First-principles data

Br2HfN2Ti in P2/m, #10 by r2SCAN+D3(BJ) => mean distance from Ti to its 4 nearest neighbours 2.016 Å, mean distance from Hf to its 4 nearest neighbours 2.130 Å